First-principles data

ZrNi$_{3}$(10$\bar{1}$0) on an YOF(0001) substrate | r2SCAN+rVV10 | smallest cross-interface atomic separation: 2.19 Å | dipole-induced potential shift at the interface: 0.81 eV
NbO$_{2}$(100) on a cubic C(110) substrate | r2SCAN+rVV10 | smallest cross-interface atomic separation: 1.42 Å
Fm-3m Ni(111) on F-43m BeSe(111)A | r2SCAN+rVV10 | smallest cross-interface atomic separation: 2.22 Å | dipole-induced potential shift at the interface: 1.21 eV
ThTe(110) on a TlInS$_{2}$(10$\bar{1}$2) substrate | r2SCAN+rVV10 | smallest cross-interface atomic separation: 2.73 Å | dipole-induced potential shift at the interface: -1.78 eV
CoAl(100) on a Cu$_{2}$HgSiS$_{4}$(010) substrate | r2SCAN+rVV10 | smallest cross-interface atomic separation: 2.13 Å | dipole-induced potential shift at the interface: -0.68 eV
NbPd$_{3}$(112) on a SrCu$_{2}$O$_{2}$(100) substrate | r2SCAN+rVV10 | smallest cross-interface atomic separation: 1.97 Å | dipole-induced potential shift at the interface: 2.39 eV
F-43m GaP(100) on P41212 SiO2(001) | r2SCAN+rVV10 | smallest cross-interface atomic separation: 1.82 Å | dipole-induced potential shift at the interface: -1.89 eV
Ir$_{3}$Si$_{4}$(100) on a Te(10$\bar{1}$0) substrate | r2SCAN+rVV10 | smallest cross-interface atomic separation: 2.54 Å | dipole-induced potential shift at the interface: 0.14 eV
Cr$_{2}$AlC(0001) on a CaMg$_{2}$Sb$_{2}$(0001) substrate | r2SCAN+rVV10 | smallest cross-interface atomic separation: 2.62 Å | dipole-induced potential shift at the interface: 1.89 eV
Cr$_{3}$C$_{2}$(001) on a Ni$_{3}$Sn$_{4}$(100) substrate | r2SCAN+rVV10 | smallest cross-interface atomic separation: 2.00 Å
P4/nmm Ta2Se(001) on P42/mnm TiO2(100) | r2SCAN+rVV10 | smallest cross-interface atomic separation: 2.90 Å | dipole-induced potential shift at the interface: -1.74 eV
Fd-3m TiW(100) [bcc (100)] on P41212 SiO2(001) | r2SCAN+rVV10 | smallest cross-interface atomic separation: 1.87 Å